ordered AlP$_{0.5}$As$_{0.5}$ in R3m, no. 160
functional: PET-OMAD-S (machine-learned potential)
VRH shear modulus G: 38.60 GPa
Young's modulus (Voigt–Reuss–Hill average): 99.00 GPa
Poisson's ratio from the Hill-averaged bulk and shear moduli: 0.282
calculated Vickers hardness (empirical relation): 5.829 GPa
v$_L$ (polycrystal): 6.441 km/s
aggregate shear-wave velocity V$_S$: 3.547 km/s